{"compound": "the reaction HCOOH* → CHOH* + O* on Ir(111) precovered with 1.9 (EtCp) per nm²", "system": "1.61 nm² cell", "method": "optB88-vdW//rev-vdW-DF2", "remark": "the same calculation in rev-vdW-DF2 missed its lab check on clean surfaces' barriers; any barrier to entering the layer is left out", "E_TS relative to the gas-phase reactant [eV]": 0.16}
{"compound": "dissociation of adsorbed HI into adsorbed H and I on Mo(110) with 4.5 preadsorbed N(CH3)2 per nm²", "system": "lateral cell area: 1.12 nm²", "method": "rev-vdW-DF2", "remark": "this method missed its lab check on clean surfaces' barriers; the layer rearranges into a higher form than its reference, and a lower one may exist; any barrier to entering the layer is left out; the saddle is mainly another motion than the bond's breaking", "E_TS relative to the gas-phase reactant [eV]": -0.17}
{"compound": "reaction AlH3(N(CH3)3)* → AlH3* + N(CH3)3* on Ru(0001) precovered with 1.3 hfac per nm²", "system": "1.59 nm² cell, hfac: hexafluoroacetylacetonate", "method": "optB88-vdW//rev-vdW-DF2", "remark": "the same calculation in rev-vdW-DF2 missed its lab check on clean surfaces' barriers", "E_TS relative to the gas-phase reactant [eV]": -2.66}